Simulation summary

| Compound | Space group | System | Theory | net spin moment [Bohr magnetons per atom] |
|---|---|---|---|---|
| intermetallic Gd5Cu2In3 | Cmcm, orthorhombic | - | PBE+U | 3.78 |
| intermetallic EuFe6Sn6 | Cmcm, orthorhombic | - | PBE+U | 0.47 |
| MnIn2TiO6 | P-6m2 | -3% uniaxial strain along [11-20], other dimensions held | LDA | 0.34 |
| B-phase vanadium dioxide | - | - | PBEsol | 0.33 |
| intermetallic Ni3Cu | I4/mmm, tetragonal | - | PW91 | 0.37 |
| CaMn2O4 (calcium manganese oxide) | C2/c, monoclinic | - | WC | 0.00 |
| HfVO4 (hafnium vanadium oxide) | I41md, tetragonal | - | PBE+U | 0.17 |
| GdTl9Te6 | I4/m | - | PBE+U | 0.44 |
| Mn2Sb2Te5 | P-3m1, trigonal | - | r2SCAN | 1.11 |
| Hf3MoSi4 (hafnium molybdenum silicide) | Pm, monoclinic | - | r2SCAN | 0.09 |
| VPt2Se6 (vanadium platinum selenide) | C2/m, monoclinic | under biaxial strain of -4.5% in the (001) plane, other dimensions fixed | PBE+D3(BJ) | 0.15 |
| MnBr2 (manganese dibromide) | C2/m, monoclinic | - | LDA+U | 0.00 |
| WReS4 (tungsten rhenium sulfide) | P-6m2, hexagonal | - | PBE | 0.10 |
| CrFeAl2Ge2 (chromium iron aluminum germanide) | P-4m2, tetragonal | +2% (100) biaxial strain | PBEsol | 0.49 |
| Rb2LiVO4 | Cmc21 | - | PBE+U | 0.00 |
| ordered Na0.75Li0.25VO3 | C2, monoclinic | - | r2SCAN | 0.00 |